Computed values

Within r²SCAN, triclinic Bi4Ta2O11 (P-1) is found to have an rms atomic displacement of bismuth per Cartesian direction at 298 K of 0.088 Å, an rms atomic displacement of tantalum per Cartesian direction at 298 K of 0.069 Å and an rms atomic displacement of oxygen per Cartesian direction at 298 K of 0.101 Å. monoclinic CoTeO4 (P2/m) (300 K) was studied in r2SCAN+U+rVV10, where its phonon frequency below which 50% of the heat is carried equals 77 1/cm and its phonon frequency below which 90% of the heat is carried equals 226 1/cm. Within PBEsol + spin-orbit coupling, trigonal W2C (P-31m) is found to have a SC gap of 1.6 meV, a spread in the pairing gap Δ of 28 %, a London penetration depth λL of 61 nm, a coherence length of 28 nm, an electronic heat capacity coefficient renormalised by electron-phonon coupling of 7.7 mJ/(K² mol of formula units) and a sum of the spin-up and spin-down DOS at the Fermi energy of 0.57 per eV per atom. tetragonal BaAl2Te4 (P4/nbm) (600 K) was studied in r2SCAN+rVV10, where its cutoff frequency for 50% of the phonon heat transport in 100 nm grains equals 38 1/cm and its cutoff frequency for 90% of the phonon heat transport in 100 nm grains equals 302 1/cm. KAlH4 (Pnma) was studied in r²SCAN, where its highest polar longitudinal optical phonon frequency equals 1849 1/cm. Within r²SCAN, the Ir 4f core level of Ir3Si (I4/mcm) (reference: iridium, in space group 225) is found to have a BE relative to EF of 60.39 eV, a chemical shift of the core level of -0.41 eV, an initial-state core-level shift of -0.51 eV and a final-state contribution to the core-level shift of 0.10 eV. Within HSE06 + spin-orbit coupling, tetragonal BeGeAs2 (I-42d) is found to have a carrier concentration n = p in the undoped material at 600 K of 3e+14 cm⁻³ and a carrier concentration n = p in the undoped material at 900 K of 3.1e+16 cm⁻³. Within r2SCAN + spin-orbit coupling, p-type carriers in monoclinic Cd5(BO3)3F (Cm) (remark: The holes are so heavy that they may hop rather than move in bands, which the calculation assumes) is found to have a thermopower S with 1e+18 carriers/cm³ at 300 K of 774 μV K⁻¹, a thermopower S with 1e+19 carriers/cm³ at 300 K of 576 μV K⁻¹, a thermopower S with 1e+20 carriers/cm³ at 300 K of 377 μV K⁻¹ and a thermopower S with 1e+21 carriers/cm³ at 300 K of 176 μV K⁻¹.